At the AM05 level, breithauptite (NiSb) in P6₃/mmc, No. 194 shows a Debye temperature from elastic wave velocities of 325.8 K.